Calculated properties

Crystal & Space group & Functional & Result \\
\hline
LiPbMgCl5 & C2/c & r2SCAN+rVV10 & electric field gradient V_zz at Mg -0.67 ×10²¹ V/m²; EFG asymmetry parameter η at the Mg site 0.82; magnitude of the Mg quadrupole coupling constant 3.20 MHz; highest Mg NQR frequency 0.872 MHz \\
Zn₆PdCo & P4/mmm & DFT (r2SCAN) & total magnetic moment per atom 0.00 μ_B/atom \\
Sr2RuTaO6 & Fm-3m & DFT (r2SCAN) & NN Ta–O separation 1.97 Å; NN Ru–O separation 2.01 Å; NN Sr–O separation 2.82 Å \\
RhZnF₆ & P3̄1c & DFT (r2SCAN) & electron band mass 34.00 m₀ \\
Rh₃MnV₂ & Cmmm & DFT (r2SCAN) & NN V–Rh separation 2.62 Å; NN Mn–Rh separation 2.64 Å \\
Y3MgAgAu2Al2 & Amm2 & DFT (r2SCAN) & magnitude of the Al quadrupole coupling constant 2.95 MHz; highest Al NQR frequency 0.879 MHz \\
CaCu₃O₁₃P₃ & P2₁/m & DFT (r2SCAN) & mean Bader charge on calcium atoms 1.69 e; mean Bader charge on copper atoms 1.53 e; mean Bader charge on phosphorus atoms 3.87 e; mean Bader charge on oxygen atoms -1.38 e \\
Ir₅Fe₄V₄ & I4/m & DFT (r2SCAN) & on-site magnetic moment m_V -0.95 Bohr magnetons; on-site magnetic moment m_Fe 2.93 Bohr magnetons \\
Rb₂CsAs₂ & C2/m & r2SCAN+rVV10 & NN As–As separation 2.40 Å; NN Rb–As separation 3.47 Å; NN Cs–As separation 3.82 Å \\
La4GeSbS2 & P2/m & r2SCAN+rVV10 & average volume per atom 29.1 Å^3/atom \\
SnNbHf & I4mm & DFT (r2SCAN) & ε_1 at 633 nm 6.8; Im(ε) at 633 nm 24 \\
InPd₆Ca & P6̄m2 & DFT (r2SCAN) & electric field gradient V_zz at Ca 0.21 ×10²¹ V/m²; EFG asymmetry parameter η at the Ca site 0.00; magnitude of the Ca quadrupole coupling constant 0.206 MHz; highest Ca NQR frequency 0.044 MHz; electric field gradient V_zz at In -0.73 ×10²¹ V/m²; EFG asymmetry parameter η at the In site 0.00 \\
La3Al5 & Cmcm & DFT (r2SCAN) & reflectance at 450 nm 52 %; reflectance at 550 nm 54 %; reflectance at 633 nm 53 %; reflectance at 650 nm 53 % \\
PdGe12Si16P3 & P1 & DFT (r2SCAN) & on-site magnetic moment m_Pd 0.09 Bohr magnetons \\
CoMn3(PO4)4 & Pm & r2SCAN+U & stiffness coefficient c44 21.1 GPa; stiffness coefficient c55 56.3 GPa; stiffness coefficient c66 24.3 GPa; stiffness coefficient c15 1.7 GPa; stiffness coefficient c25 5.5 GPa; stiffness coefficient c35 -2.2 GPa \\
TaRu3P2 & Pmc21 & DFT (r2SCAN) & ρλ along the worst axis 61.8 ×10⁻¹⁶ Ω m² \\
NaRbTeCl₆ & P312 & hybrid DFT (HSE06) & calculated minimum vertical gap between the valence and conduction bands 3.91 eV; bandgap calculated with spin–orbit coupling (SOC) 3.50 eV; calculated lowest direct bandgap including spin-orbit interaction 3.54 eV \\
TeSe & Fddd & r2SCAN + SOC & spin-orbit-induced spin splitting in the valence band 0.00 meV; VB spin-splitting coefficient α 0.00 eV Å; SOC-induced conduction-band spin splitting 0.00 meV; CB spin-splitting coefficient α 0.00 eV Å \\
PtPd₄Sr₂Sb₃ & P4̄m2 & DFT (r2SCAN) & C_abs/V of a small sphere in water (400–700 nm) 31 μm²/μm³; C_abs/V of a small sphere in water (700–1350 nm) 7.9 μm²/μm³ \\
ScHfN2 & R-3m & DFT (r2SCAN) & plasma energy ħω_p 6.63 eV; Fermi velocity v_F (rms) 9.42 ×10⁵ m/s; λ × ρ_0 10.8 ×10⁻¹⁶ Ω m²; lowest plasma frequency ω_p 6.54 eV; Drude plasma energy (maximum over directions) 6.81 eV; ρλ product along the best axis 10.2 ×10⁻¹⁶ Ω m² \\
SnAlAu & P4/nmm & DFT (r2SCAN) & color coordinate L* 85; color coordinate a* -1; color parameter b* -3; CIELAB chroma C* 3 \\
VSbSe & C2/m & r2SCAN+rVV10 & electron occupation of the 3d subshell per vanadium atom 3.9; V 3d-band center vs. E_F (occupied states) -2.22 eV; electron occupation of the 5s subshell per antimony atom 1.8; Sb 5s-band center vs. E_F (occupied states) -9.20 eV; electron occupation of the 5p subshell per antimony atom 3.3; Sb 5p-band center vs. E_F (occupied states) -2.93 eV \\
C14H12Fe2N2O6 & P21/c & r2SCAN+rVV10 & mean Bader charge on nitrogen atoms -0.88 e; mean Bader charge on hydrogen atoms 0.05 e; mean Bader charge on iron atoms 0.92 e; mean Bader charge on carbon atoms 0.47 e; mean Bader charge on oxygen atoms -1.21 e \\
AuTa₂C & R3̄m & DFT (r2SCAN) & calculated bandgap energy 0.00 eV \\